Simulation summary

Within r2SCAN, Cu5Pd5La2 [Cmmm, orthorhombic] is found to have a bulk modulus of 130 GPa.
perovskite GaLuO3 was studied in r²SCAN+U, where its bulk modulus equals 208 GPa.
Pb2SbI [R-3m, rhombohedral] was studied in r²SCAN+rVV10, where its bulk modulus equals 36 GPa.
LaPdPb [P-62m] was studied in r2SCAN, where its bulk modulus equals 81 GPa.